Calculated properties

Cs2LiVI6 in P-3m1 was studied in GGA-PBEsol, where its electronic density of states near the Fermi level (within about 0.2 eV) equals 0.656 states/eV per atom, its electron spin polarization in an energy window around E_F equals 100 % and its largest local spin magnetic moment μ_spin equals 1.919 μB.
Within r²SCAN, SnAg3Sr4 in Pmm2 (under biaxial strain of +2% in the (001) plane) is found to have an electronic density of states near the Fermi level (within about 0.2 eV) of 0.696 states/eV per atom and an average in-plane stress (tensile positive) of 0.968 GPa.